First-principles data

PBEsol predicts that Fe₂NO₅ in #141 has a ΔHf of -0.61 eV atom⁻¹.
PBEsol predicts that Ge₃SSe₂ in #139 has a ΔHf of -0.24 eV atom⁻¹.
PBE predicts that Hg2GaAlS4 in I-4 has a ΔHf of -0.38 eV atom⁻¹.
SCAN gives Na2Be2AsSb in P-6m2 a ΔHf of -0.34 eV atom⁻¹.
rVV10 predicts that Zr3TiS5Se3 in P3m1 has a ΔHf of -1.48 eV atom⁻¹.
PBE predicts that ordered SrTi₀.₅Hf₀.₅O₃ in #225 (remark: doubtful: it includes the strain energy of another functional's geometry) has a ΔHf of -3.28 eV atom⁻¹.
PET-MAD-S 1.6 (machine-learned potential) predicts that YScGaN3 in P3m1 has a ΔHf of -1.40 eV atom⁻¹.
vdW-DF-cx gives Fe₆PtPd in #123 (remark: doubtful: it includes the strain energy of another functional's geometry) a ΔHf of 0.04 eV atom⁻¹.
r2SCAN predicts that barium monogermanide in #194 (from an initial WZ structure) has a ΔHf of 0.20 eV atom⁻¹.
MACE-MPA-0 (machine-learned potential) predicts that MnCo₃PbSi₃ in #146 has a ΔHf of -0.11 eV atom⁻¹.
PBE predicts that Ca₂CdGeO₅ in #25 has a ΔHf of -1.99 eV atom⁻¹.
PW91 gives Ni₂CoPd in #187 (remark: doubtful: it includes the strain energy of another functional's geometry) a ΔHf of 0.06 eV atom⁻¹.